DFT results

BEEF-vdW gives the point defect Co_Rh (next to 8 Al and 6 Rh) in Rh4CuAl3 [Pmmm] (1 in 16) (remark: doubtful: it includes the strain energy of another functional's geometry) a ΔE_sub of 1.16 eV. PET-MAD-S 1.6 (machine-learned potential) gives the point defect Sb_Si (next to 8 Mo and 2 P) in Mo10Si5P [I422] (1 in 15) a ΔE_sub of 3.07 eV. GGA-PBEsol gives Mo substituting for Si in beta-Y2Si2O7 [C2/m] (1 in 6) a ΔE_sub of 4.90 eV. MACE-MPA-0 (machine-learned potential) predicts that the point defect Ca_K (site 1 of 2) in K4Ta3NbO12 [R-3m] (1 in 8) has a ΔE_sub of -2.14 eV. LDA predicts that the point defect Cd_In in In2SnTe [I-42d] (1 in 16) (remark: doubtful: it includes the strain energy of another functional's geometry) has a ΔE_sub of 0.45 eV. SG4 predicts that the point defect Ti_Sc (site 2 of 3) in Sc5PtAu4 [P4/mmm] (1 in 20) (remark: doubtful: it includes the strain energy of another functional's geometry) has a ΔE_sub of 1.00 eV. MACE-MPA-0 (machine-learned potential) predicts that the point defect Sr_Cs in Cs2CaCd2Te4 [P-1] (1 in 8) has a ΔE_sub of -0.02 eV. PET-OMat-S (machine-learned potential) gives the point defect Ga_In in Sc2InSe [R-3m] (1 in 7) a ΔE_sub of -0.14 eV.